Calculated properties

amorphous multicomponent oxide with In, Ga and Zn cations in a mole ratio of 1:1:2, Zn atom (bonded to 4 O and 1 H; to 4 O without the defect; 2.20 Å from the defect) at interstitial H (charge -1; as H on metal; nearest metals In at 1.8 Å, In at 1.9 Å, Zn at 2.2 Å, Zn at 2.9 Å and Zn at 3.2 Å) | LAK on r2SCAN geometries (remark: such values missed their lab check; a learned potential made the glass; usually not the lowest form at this charge; includes a lasting rearrangement of the glass) | C_Q(⁶⁷Zn) -18.0 MHz